Calculated properties

Calculations on a neutral Te-on-Sc antisite defect (9-fold site) in Sc₅Si₂Te (Fmmm) (32-site supercell, all Δμ = 0 relative to the elemental phases) with PET-MAD-S 1.6 (machine-learned potential) yield a formation enthalpy of 0.86 eV.